Calculations on V_{Pt} in orthorhombic rubidium tetracyanoplatinate (Rb2Pt(CN)4) (No. 74) with r2SCAN with HSE06 band edges yield a number of singly occupied orbitals in the +2 charge state of 0.00, a number of singly occupied orbitals in the +1 charge state of 1 and a number of singly occupied orbitals in the 0 charge state of 0.00.

Calculations on V_{Se} in monoclinic Sr6SeS5 (No. 12) with r2SCAN+rVV10 with HSE06 band edges (remark: further charges may be stable) yield a number of singly occupied orbitals in the +2 charge state of 0.00, a number of singly occupied orbitals in the +1 charge state of 1 and a number of singly occupied orbitals in the 0 charge state of 0.00.

Calculations on Nb_{i} in monoclinic gallium niobate (GaNbO4) (No. 12) with r2SCAN with HSE06 band edges yield a number of singly occupied orbitals in the +5 charge state of 0.00, a number of singly occupied orbitals in the +4 charge state of 1, a number of singly occupied orbitals in the +3 charge state of 2, a number of singly occupied orbitals in the +2 charge state of 1, a number of singly occupied orbitals in the +1 charge state of 0.00 and a number of singly occupied orbitals in the 0 charge state of 1.

Calculations on V_{Zn} in tetragonal Zn5SeS4 (No. 119) (site 4e at 0 0 0.2) with r2SCAN with HSE06 band edges (remark: further charges may be stable) yield a number of singly occupied orbitals in the +2 charge state of 0.00, a number of singly occupied orbitals in the 0 charge state of 0.00, a number of singly occupied orbitals in the -1 charge state of 1 and a number of singly occupied orbitals in the -2 charge state of 0.00.

Calculations on Zr_{Ba} in rhombohedral barium zirconate (BaZrO3) (No. 167) with r2SCAN with HSE06 band edges (remark: further charges may be stable) yield a number of singly occupied orbitals in the +2 charge state of 0.00 and a number of singly occupied orbitals in the +1 charge state of 1.

With r2SCAN+rVV10 with HSE06 band edges, we obtain for Se on In's site in SrIn2Se4 (Fddd) (site 32h at 0.09 0.0 0.95) (remark: further charges may be stable) a number of singly occupied orbitals in the +3 charge state of 0.00, a number of singly occupied orbitals in the +1 charge state of 0.00, a number of singly occupied orbitals in the 0 charge state of 1, a number of singly occupied orbitals in the -1 charge state of 0.00 and a number of singly occupied orbitals in the -3 charge state of 0.00.

With r2SCAN with HSE06 band edges, we obtain for P vacancy in ZnIn2SnP4 (I-42m) a number of singly occupied orbitals in the +1 charge state of 0.00, a number of singly occupied orbitals in the 0 charge state of 1 and a number of singly occupied orbitals in the -1 charge state of 0.00.

With r2SCAN with HSE06 band edges, we obtain for Cu_{Zn} in 15R-zinc sulfide (site 3a at 0 0 0) (remark: further charges may be stable) a number of singly occupied orbitals in the 0 charge state of 1 and a number of singly occupied orbitals in the -1 charge state of 0.00.

With r2SCAN with HSE06 band edges, we obtain for V_{Sb} in cubic Ba4Sb6O19 (No. 197) a number of singly occupied orbitals in the -1 charge state of 0.00, a number of singly occupied orbitals in the -3 charge state of 0.00, a number of singly occupied orbitals in the -4 charge state of 1 and a number of singly occupied orbitals in the -5 charge state of 0.00.

With r2SCAN with HSE06 band edges, we obtain for V on In's site in InAl3As4 (P-43m) a number of singly occupied orbitals in the +1 charge state of 1, a number of singly occupied orbitals in the 0 charge state of 2 and a number of singly occupied orbitals in the -1 charge state of 3.

Calculations on vanadium replacing tin in hexagonal SnCuEr3S7 (No. 173) with r2SCAN with HSE06 band edges yield a number of singly occupied orbitals in the +1 charge state of 0.00, a number of singly occupied orbitals in the 0 charge state of 1, a number of singly occupied orbitals in the -1 charge state of 2 and a number of singly occupied orbitals in the -3 charge state of 2.

Calculations on O on N's site in RbC4N5 (P21/c) (site 4e at 0.43 0.22 0.77) with r2SCAN with HSE06 band edges yield a number of singly occupied orbitals in the +1 charge state of 0.00, a number of singly occupied orbitals in the 0 charge state of 1 and a number of singly occupied orbitals in the -1 charge state of 0.00.